{"compound": "CeTeCl", "space_group": "P4/nmm", "system": "(100) surface, 4.4 Å film", "method": "r2SCAN", "remark": "doubtful: it includes the strain energy of another functional's geometry", "surface energy [J/m²]": 0.22}
{"compound": "CaAuSb", "space_group": "No. 186", "method": "r2SCAN", "remark": "without LO-TO splitting", "highest zone-center phonon frequency [cm⁻¹]": 212}
{"compound": "α-MoO3", "space_group": "No. 62", "system": "Ge atom occupying an O lattice site (Ge_O) (site 1 of 3), dopant: Ge, 4.17%", "method": "LDA", "remark": "doubtful", "net spin moment of the cell [μB]": 0.000, "largest spin moment on one atom [μB]": 0.000}
{"compound": "Cd2HgSSe2", "space_group": "No. 156", "system": "(11-20) surface plane, slab thickness = 8.5 Å", "method": "HSE06", "theoretical band gap [eV]": 1.94}
{"compound": "TiTe", "space_group": "Pnma", "system": "(010) surface, 11.0 Å film", "method": "HISS+SOC", "remark": "doubtful", "theoretical smallest direct gap [eV]": 0.691}
{"compound": "LaZrPd6", "space_group": "No. 123", "system": "neutral Pd-site vacancy (V_Pd) (next to 8 Pd and 4 Zr), 32-atom supercell, referenced to the pure elements", "method": "OFR2", "remark": "doubtful: it includes the strain energy of another functional's geometry", "formation energy [eV]": 2.31}
{"compound": "HfTa5N6", "space_group": "No. 164", "system": "Zr atom occupying a Hf lattice site (Zr_Hf), 1/4 substitution", "method": "HSE06", "density of states within about 0.4 eV of the Fermi level [states/eV per atom]": 0.225}
{"compound": "Zn2Si2P3Sb", "space_group": "No. 5", "method": "HSE06", "theoretical band gap [eV]": 1.58}